Computed values

[PBEsol] Sc₅Co₂In₄ (100) surface (No. 55), 7.5 Å film: computed electronic band gap = 0.0 eV
[PBEsol] CsRbAg₂Br₆ (No. 119): computed electronic band gap = 0.0 eV
[r2SCAN] Ga2Al2NP3 (Cm): computed electronic band gap = 0.0 eV
[DD-r2SCANH] Ag₄TeSeS₆ (No. 1): computed electronic band gap = 2.5 eV
[mBEEF] ZnGa₄As₄S (11-20) surface (No. 160), 4.0 Å film: computed electronic band gap = 2.0 eV
[PBEsol] TaMoFe₄ (10-10) surface (No. 164), 12.1 Å film (remark: doubtful): computed electronic band gap = 0.0 eV
[LDA] In₄PAsBiSb (No. 6): computed electronic band gap = 0.0 eV
[PBEsol+D3] NaLuPo₂ (11-20) surface (No. 166), 4.4 Å film: computed electronic band gap = 1.7 eV
[HSE03+SOC] GaAl₃N₃As (No. 156): computed electronic band gap = 0.0 eV
[HSE06] HfNiAuAl (P-3m1): computed electronic band gap = 0.0 eV
[HSE06] Hf₄C₃N, film with its surfaces parallel to the (110) planes, about 11 Å thick ({100} on the underlying cubic axes), with O for the outermost C: computed electronic band gap = 0.0 eV
[AM05] PdGeS₄ (No. 10): computed electronic band gap = 0.5 eV
[HSE06] FeCo2Pt, (100) film, about 7 Å thick, with Ru for the outermost Fe: computed electronic band gap = 0.0 eV
[HISS] Ba₂MgSn₆ (10-10) surface (No. 164), 12.0 Å film: computed electronic band gap = 0.0 eV
[HSE06] Y₄SnSiS₂ (No. 119): computed electronic band gap = 0.0 eV
[PBEsol] Sr4Cd2Bi3Sb (Cm) (remark: doubtful: the gap is so narrow that the bands may be crossed or inverted): computed electronic band gap = 0.1 eV
[r2SCAN] Zn₂GaPN₄ (No. 31): computed electronic band gap = 2.6 eV
[PBEsol] Sc2RuZn4 (P4/nmm), (100) surface, 6.7 Å film: computed electronic band gap = 0.0 eV
[HSE06] Ti2Se3 (P21/m): computed electronic band gap = 0.0 eV
[PBE0] Mg₂Zn₄GeO₈ (No. 139): computed electronic band gap = 4.2 eV
[LDA] Pd₃CuZn (No. 63): computed electronic band gap = 0.0 eV
[HISS+SOC] IrAsTe (010) surface (No. 29), 12.3 Å film: computed electronic band gap = 1.4 eV
[vdW-DF-C09] SrLa2 (P-3m1), (10-11) surface, 9.3 Å film: computed electronic band gap = 0.0 eV
[HSE06] La₂Pt₃PdSn₂ (No. 156): computed electronic band gap = 0.0 eV